Calculated properties

Formula & Space group & Case & Theory & Remark & Ionization potential (IP) [eV] \\
\hline
KLi2BN2 & I4/mmm & (101)-oriented surface & r²SCAN & - & 2.3 \\
tetragonal dysprosium niobate & - & (001)-oriented surface & r²SCAN & 4f levels left out & 7.6 \\
MgTiN2 & R-3m & (10-14)-oriented surface & r2SCAN+rVV10 & - & 4.3 \\
SrMgO2 & P3_121 & (10-12)-oriented surface & r²SCAN & - & 3.5 \\